DFT results

HSE06 on r2SCAN geometries run on amorphous GaZnO_x (Ga/Zn = 5/1), O atom (bonded to 3 Ga; 3.60 Å from the defect) at interstitial H (charge +1; as a hydroxyl; nearest metals Ga at 2.4 Å, Zn at 2.5 Å, Zn at 2.5 Å, Ga at 2.6 Å and Ga at 2.8 Å) (remark: such values missed their lab check; a learned potential made the glass) finished: oxygen-17 quadrupolar coupling C_Q = 5.27 MHz